Task: estimate the GLLB-SC result for ordered WS0.25Se1.75 in P3m1, No. 156 (remark: doubtful).
Answer: conduction-band effective mass 0.49 m_e

Q: What does PBE give for ordered ZnSe0.5Te0.5 in P3m1, No. 156?
A: The conduction-band effective mass is 0.08 m_e.

Task: estimate the PBE result for Ga3Al3Sb3Bi2As in Cm, No. 8 (at 3 GPa) (remark: doubtful: the gap is so narrow that the bands may be inverted).
Answer: conduction-band effective mass 0.02 m_e

Task: estimate the PBEsol result for Ba3SrHf2O8 in Amm2, No. 38 (remark: doubtful).
Answer: conduction-band effective mass 0.50 m_e

Task: estimate the PBEsol+U result for Na2SbNO6 in R32, No. 155 (remark: doubtful).
Answer: conduction-band effective mass 0.92 m_e

Q: What does r2SCAN give for La2ZnZrO6 in R-3?
A: The conduction-band effective mass is 1.86 m_e.

Task: estimate the PBE+D3(BJ) result for Ga2AlSb3 in P3m1, No. 156.
Answer: conduction-band effective mass 0.03 m_e

Task: estimate the PBE result for Y2Sc2GaN5 in C2/m, No. 12.
Answer: conduction-band effective mass 0.33 m_e